DFT results

Crystal & Symmetry & System & Functional & Result \\
\hline
GeN$_{4}$Si$_{2}$ & P2$_{1}$/m & neutral N vacancy ($\mathrm{V_{N}}$) (site 2 of 4), 28-atom host supercell & HSE06 & theoretical widest gap near the Fermi level 1.804 eV; theoretical gap between filled and empty levels 0.000 eV \\
Cd2Zn2Se3Te & Cm & As substituting for Se (site 1 of 6), 1 in 12 & HSE06 & theoretical widest gap near the Fermi level 1.211 eV; theoretical gap between filled and empty levels 0.000 eV \\
GeN$_{4}$SiZn$_{2}$ & Pm & neutral antisite N on the Zn sublattice ($\mathrm{N_{Zn}}$) (4-fold site), 32-atom host supercell & DSH & theoretical widest gap near the Fermi level 2.848 eV; theoretical gap between filled and empty levels 2.848 eV; net spin moment of the cell 1 μB; largest spin moment on one atom 0.435 μB \\
Al$_{2}$O$_{6}$Zn$_{3}$ & R3m & neutral native Al interstitial ($\mathrm{Al_{i}}$), 44-atom host supercell & DD-RSH-CAM & theoretical widest gap near the Fermi level 2.783 eV; theoretical gap between filled and empty levels 1.944 eV; net spin moment of the cell 1 μB; largest spin moment on one atom 0.089 μB \\